Simulation summary

formula	space group	system	functional	γ_surf [J m⁻²]
P3O7	Pnma	(100) surface	r2SCAN+rVV10	0.17
(221) PaSc3Ir4Sb4 surface	P-43m, #215	-	r2SCAN	1.35
InCrO3	Pnma	(121) surface	r2SCAN	1.53
(2-1-14) AlIBr2 surface	P3112, #151	-	r2SCAN	0.03